HF-covered Si(100), 1.7 molecules/nm² adsorbed on the clean p(2×2) buckled-dimer reconstruction, 1.18 nm² supercell; r²SCAN+rVV10 (remark: from a provisional projection); H-Si ICOHP (avg.), added H attached to 1 Si: -6.11 eV; mean ICOBI per H–Si bond, added H with 1 Si neighbors: 0.94